[PET-MAD-S 1.6 (machine-learned potential)] GeSiCSn (Cm, no. 8), under biaxial strain of -0.75% in the (001) plane: volume = 18.1 Å³/atom
[GGA-PBE] Zn6Hg2S7Se (P3m1, no. 156), under biaxial strain of +1% in the (11-20) plane: relative change in the (11-20) interplanar spacing = -0.854 %